Calculated properties

Compound & Space group & Method & Result \\
\hline
PaCsB2O6 & Pmn21 & r2SCAN shifted to the HSE06 gap & refractive index for 589 nm light polarised parallel to the a-axis 1.68; refractive index for 589 nm light polarised parallel to the b-axis 1.71; RI at 589 nm (along c) 1.71 \\
potassium platinum indium oxide (K2PtIn2O6) & C2/m & r2SCAN shifted to the HSE06 gap & n(589 nm, E ⊥ ab) 1.88; refractive index for 589 nm light polarised parallel to the a-axis 2.08; refractive index for 589 nm light polarised parallel to the b-axis 2.08 \\
C4H18B2P2 & P21/c & r2SCAN+rVV10 shifted to the HSE06 gap & RI at 589 nm (vibration direction 46° from a) 1.67; principal refractive index at 589 nm (axis inclined 17° to c) 1.68; refractive index for 589 nm light polarised parallel to the b-axis 1.70 \\
cesium selenide (Cs2Se3) & Cmc21 & r2SCAN+rVV10 shifted to the HSE06 gap & refractive index for 589 nm light polarised parallel to the a-axis 3.04; refractive index for 589 nm light polarised parallel to the b-axis 2.10; RI at 589 nm (along c) 2.34 \\
KBe2B3O7 & Pmn21 & r2SCAN shifted to the HSE06 gap & refractive index for 589 nm light polarised parallel to the a-axis 1.56; refractive index for 589 nm light polarised parallel to the b-axis 1.55; RI at 589 nm (along c) 1.52 \\
NbDySrBaO6 & P-1 & r2SCAN shifted to the HSE06 gap & refractive index for 589 nm light polarised at an angle of 37° to the b-axis 2.08; principal refractive index at 589 nm (axis inclined 11° to c) 2.08; RI at 589 nm (vibration direction 35° from a) 2.09 \\
V5Nd4Si4O22 & P-1 & r2SCAN+U shifted to the HSE06 gap & refractive index for 589 nm light polarised at an angle of 31° to the b-axis 1.70; RI at 589 nm (vibration direction 9° from a) 1.98; refractive index (589 nm, nearly ⊥ ab plane) 2.01 \\
potassium thallium indium bromide (KTlIn2Br4) & P2/m & r2SCAN+rVV10 shifted to the HSE06 gap & RI at 589 nm (vibration direction 34° from a) 2.32; refractive index for 589 nm light polarised parallel to the b-axis 2.33; principal refractive index at 589 nm (axis inclined 53° to c) 2.33 \\
FeMgTeO6 & P312 & r2SCAN+U shifted to the HSE06 gap & refractive index perpendicular to the c axis at 589 nm 2.53; RI at 589 nm (along c) 2.24 \\
Cu2Mg3P3O12 & C2/c & r2SCAN shifted to the HSE06 gap & refractive index (589 nm, nearly ⊥ ab plane) 1.68; refractive index for 589 nm light polarised parallel to the b-axis 1.74; RI at 589 nm (vibration direction 3° from a) 1.75 \\
Rb3YAs2O8 & P-3m1 & r2SCAN shifted to the HSE06 gap & refractive index perpendicular to the c axis at 589 nm 1.68; RI at 589 nm (along c) 1.69 \\
yttrium cadmium phosphide (YCd3P3) & P63/mmc & r2SCAN shifted to the HSE06 gap & refractive index perpendicular to the c axis at 589 nm 4.09; RI at 589 nm (along c) 4.14 \\
lead platinum oxide (PbPtO2) & Imma & r2SCAN shifted to the HSE06 gap & refractive index for 589 nm light polarised parallel to the a-axis 2.97; refractive index for 589 nm light polarised parallel to the b-axis 3.29; RI at 589 nm (along c) 3.50 \\
cesium silver technetium bromide (CsAgTcBr6) & P312 & r2SCAN+rVV10 shifted to the HSE06 gap & refractive index perpendicular to the c axis at 589 nm 2.37; RI at 589 nm (along c) 2.04 \\
potassium americium bromide (KAmBr3) & Cmcm & r2SCAN+rVV10 shifted to the HSE06 gap & refractive index for 589 nm light polarised parallel to the a-axis 2.36; refractive index for 589 nm light polarised parallel to the b-axis 1.93; RI at 589 nm (along c) 1.97 \\
KAcSe2O6 & R-3 & r2SCAN shifted to the HSE06 gap & refractive index perpendicular to the c axis at 589 nm 1.83; RI at 589 nm (along c) 1.68 \\
PaNF & R-3m & r2SCAN shifted to the HSE06 gap & refractive index perpendicular to the c axis at 589 nm 1.24; RI at 589 nm (along c) 1.88 \\
cesium lithium neptunium sulfide (Cs2Li2NpS4) & C2/m & r2SCAN+rVV10 shifted to the HSE06 gap & RI at 589 nm (along c) 2.11; RI (λ = 589 nm, close to the ac-plane normal) 2.22; refractive index nearly perpendicular to (100) at a wavelength of 589 nm 2.24 \\
InTl2P2S7 & C2/m & r2SCAN+rVV10 shifted to the HSE06 gap & RI at 589 nm (vibration direction 15° from a) 2.54; principal refractive index at 589 nm (axis inclined 34° to c) 2.65; refractive index for 589 nm light polarised parallel to the b-axis 2.70 \\
strontium tin fluoride (SrSn2F11) & Cmmm & r2SCAN shifted to the HSE06 gap & refractive index for 589 nm light polarised parallel to the a-axis 1.37; refractive index for 589 nm light polarised parallel to the b-axis 1.43; RI at 589 nm (along c) 1.38 \\
rubidium holmium thulium telluride (Rb3Ho2TmTe6) & C2/m & r2SCAN+rVV10 shifted to the HSE06 gap & n(589 nm, E ⊥ ab) 2.56; refractive index for 589 nm light polarised parallel to the b-axis 2.81; refractive index for 589 nm light polarised parallel to the a-axis 2.81 \\
tavorite-type lithium vanadium fluorophosphate & - & r2SCAN+U shifted to the HSE06 gap & RI at 589 nm (along c) 1.64; refractive index for 589 nm light polarised at an angle of 37° to the b-axis 1.74; RI at 589 nm (vibration direction 52° from a) 1.77 \\
NaGeTaO5 & C2/c & r2SCAN shifted to the HSE06 gap & n(589 nm) for E ⊥ bc 1.86; refractive index for 589 nm light polarised parallel to the b-axis 1.87; RI at 589 nm (along c) 1.97 \\
rubidium lithium mercury bromide (RbLiHgBr4) & P21/m & r2SCAN+rVV10 shifted to the HSE06 gap & principal refractive index at 589 nm (axis inclined 24° to c) 1.85; refractive index for 589 nm light polarised parallel to the b-axis 1.95; RI at 589 nm (vibration direction 37° from a) 2.04 \\